Formula & System & Theory & Remark & Result \\
\hline
amorphous Al2O3 on amorphous In3GaZn2O8 & In vacancy with added 2 H (charge +1; 1.5 Å into the amorphous In3GaZn2O8 from the interface; nearest its centre are Zn at 1.3 Å, O at 1.3 Å and H at 1.6 Å) in a stack & PBEsol on HSE06 geometries & atoms' shifts narrowly missed their lab check; one small model of the interface; includes a wider rearrangement of the stack & Zn 2p ΔBE due to the defect (initial state, single atom, r = 1.3 Å from the defect centre) 0.36 eV; O 1s ΔBE due to the defect (initial state, single atom, r = 1.3 Å from the defect centre) 1.08 eV; O 1s ΔBE due to the defect (initial state, single atom, r = 2.1 Å from the defect centre) -0.37 eV; O 1s ΔBE due to the defect (initial state, single atom, r = 2.4 Å from the defect centre) 1.56 eV; initial-state O 1s BE shift due to the defect for the atom with the lower of 2 distinct values 2.9 Å from its center 1.19 eV; initial-state ΔBE(O 1s) due to the defect (single atom, higher ΔBE of 2 site types 2.9 Å from defect center) 1.90 eV \\
a-Al2O3 on a-InGaZnO4 & O vacancy with added N (charge +5; 1.9 Å into the amorphous InGaZnO4 from the interface; nearest its centre are N at 0.0 Å, O at 1.2 Å and O at 1.3 Å) in a stack & PBEsol on HSE06 geometries & atoms' shifts narrowly missed their lab check; one small model of the interface; includes a wider rearrangement of the stack; an unsure alignment; atoms move off their sites; the passivant doesn't stay bonded at the defect & Zn 2p ΔBE due to the defect (initial state, single atom, r = 2.9 Å from the defect centre) 1.32 eV; Ga 2p ΔBE due to the defect (initial state, single atom, r = 3.2 Å from the defect centre) 0.72 eV; O 1s ΔBE due to the defect (initial state, single atom, r = 3.2 Å from the defect centre) 0.46 eV; In 3d ΔBE due to the defect (initial state, single atom, r = 3.3 Å from the defect centre) 0.99 eV; O 1s ΔBE due to the defect (initial state, single atom, r = 3.3 Å from the defect centre) 0.64 eV; O 1s ΔBE due to the defect (initial state, single atom, r = 3.4 Å from the defect centre) 0.66 eV \\